Computed values

With PBEsol, we obtain for BiSb3S6 [P21/m, monoclinic] (remark: doubtful) a hole mass (harmonic mean over directions) of 1.066 m_e. With r2SCAN+SOC, we obtain for Br substituting for Cl in Fr2TaCl6 [Fm-3m] (1 in 24) a density of states within about 0.4 eV of the Fermi level of 0.691 states/eV per atom. With HSE06, we obtain for the (110) surface of AuGa [Pnma] (7.8 Å film) (remark: doubtful: it includes the strain energy of another functional's geometry) a surface energy of 0.8 J/m². With SOGGA, we obtain for the (110) surface plane of Ti-Mo compound Ti3Mo [Imma, orthorhombic] (9.0-Å-thick slab) a work function of 4.4 eV.